Calculated properties

TiSc₄C₄ (I4/m) | OFR2 | density of states within about 0.2 eV of the Fermi energy: 0.662 states/eV per atom
CuSrSi (P4/nmm) | r²SCAN | density of states within about 0.2 eV of the Fermi energy: 0.443 states/eV per atom | direction-averaged Drude plasma frequency: 4.127 eV | ab-plane unscreened plasma frequency: 4.947 eV | c-axis Drude plasma frequency: 1.467 eV | orientation-averaged ρλ product: 16.94 10⁻¹⁶ Ω m² | resistivity–mean free path product in the basal plane: 11.84 10⁻¹⁶ Ω m²
PdCu4 (I4/m), +0.75% uniaxial strain along [001] | r²SCAN | density of states within about 0.2 eV of the Fermi energy: 0.305 states/eV per atom | energy relative to the unstrained structure: 0.170 meV atom⁻¹ | σ_uniaxial (tensile > 0): 0.588 GPa
AlRhMg (P-62m) | BLYP | density of states within about 0.2 eV of the Fermi energy: 0.361 states/eV per atom